LAK on r2SCAN geometries gives Ta-doped Zn2SnO4 (P4122) with 6.25% of the Sn sites substituted (7.7×10²⁰ cm⁻³) (periodic array of neutral dopants, at the undoped r2SCAN lattice, no spin-orbit coupling) (remark: not checked against measurements) an avg. energy of the Ta d level in the CB (vs. VBM) of 4.35 eV, a bottom of the Ta d level in the conduction band, measured from the valence band maximum of 4.06 eV, an upper edge of the tantalum d resonance in the conduction band with respect to the valence-band maximum of 4.74 eV, an occupancy of the Ta d level in the conduction band of 0.0 % and a projection of the conduction-band Ta d level onto the Ta atom of 63 %.